When the F_i–O_i complex in 4H-silicon carbide (4H polytype, charge 0, spin 1/2, about Cs symmetry, nucleus: Si with 4 C at 1.88 to 1.91 Å, 4.6 Å from the atom with the most spin) is calculated with PBEsol on HSE06 geometries (remark: this charge is never the stable one; the isotropic part lacks core polarization), the isotropic ²⁹Si hyperfine coupling a is -27.6 MHz and the axial ²⁹Si hyperfine coupling b (A∥ = a + 2b) is -5.08 MHz.
We ran HSE06 on the B_Si–Fe_i complex in silicon-I (charge +1, spin 2, about Cs symmetry, nucleus: Si with 1 B at 2.14 Å, 3 Si at 2.37 to 2.45 Å and 1 Fe at 2.64 Å, 2.64 Å from the atom with the most spin) (remark: the isotropic part lacks core polarization) and found that its isotropic ²⁹Si hyperfine coupling a is -5.02 MHz and its axial ²⁹Si hyperfine coupling b (A∥ = a + 2b) is -0.80 MHz.